Computed values

MnMoF₅ (#15) was studied in r2SCAN+U shifted to the HSE06 gap, where its refractive index at 3° from [001] at a wavelength of 589 nm equals 1.56, its refractive index along the b axis at 589 nm equals 1.60 and its principal refractive index at 589 nm (axis close to the bc-plane normal) equals 1.61.